Computed values

Compound; Space group; System; Functional; Result
orthorhombic SrH2; -; under biaxial strain of -1.2% in the (001) plane; DFT (PBE); "longest H–X distance (X = first-shell neighbor) 3.025 Å; strain along the (001) plane normal 0.733 %"
triclinic NaBH8O7; P-1, #2; under biaxial strain of -2% in the (001) plane; PBE+D3(BJ); "longest H–X distance (X = first-shell neighbor) 1.005 Å; strain along the (001) plane normal 1.851 %"
monoclinic Na2H2OSe; Pm, #6; under 12 GPa pressure; DFT-LDA; "longest H–X distance (X = first-shell neighbor) 1.504 Å; volume change -23.66 %"
MgCdHF3; Cmcm; +0.5% biaxial strain in the (001) plane; DFT (PBEsol); "longest H–X distance (X = first-shell neighbor) 1.784 Å; strain along the (001) plane normal -0.527 %"
orthorhombic LaOH; Fddd, #70; -; DFT (PBE); longest H–X distance (X = first-shell neighbor) 2.410 Å
orthorhombic HInO2; Pmn21, #31; under biaxial strain of -2.4% in the (001) plane; DFT (PBE); "longest H–X distance (X = first-shell neighbor) 1.055 Å; strain along the (001) plane normal 1.968 %"
orthorhombic Co2ZrSnH6; Amm2, #38; under biaxial strain of +1.6% in the (001) plane; DFT (PBEsol); "longest H–X distance (X = first-shell neighbor) 1.755 Å; strain along the (001) plane normal -1.543 %"
Mg4H7F; Amm2; -0.5% uniaxial strain along [010]; DFT (PBEsol); "longest H–X distance (X = first-shell neighbor) 1.964 Å; ⟨ε⊥⟩ 0.049 %"
ScAlTe2H2; Pmm2; -; DFT (PBEsol); longest H–X distance (X = first-shell neighbor) 1.899 Å
monoclinic H2YGaO4; Pm, #6; under biaxial strain of -1% in the (001) plane; DFT (PBE); "longest H–X distance (X = first-shell neighbor) 1.024 Å; strain along the (001) plane normal 0.863 %"
SrH4O3; Pmc21; -; PBE+D3(BJ); longest H–X distance (X = first-shell neighbor) 1.016 Å
HCoSe2; Cmcm; at 10 GPa; r2SCAN meta-GGA; "longest H–X distance (X = first-shell neighbor) 1.694 Å; volume change -9.220 %"